First-principles data

When Si2GeO6 (No. 21) is calculated with SevenNet-0+D3(BJ) (machine-learned potential), the volume is 14.7 Å³/atom.
When Li4GeS3O (No. 36) is calculated with DFT-PBE, the volume is 16.5 Å³/atom.
We ran PET-OMAD-S (machine-learned potential) on PbSiGe2 (No. 31) and found that its volume is 25.8 Å³/atom.
When hafnium tin chloride (HfSnCl8) (No. 3) is calculated with SevenNet-0+D3(BJ) (machine-learned potential), the volume is 26.5 Å³/atom.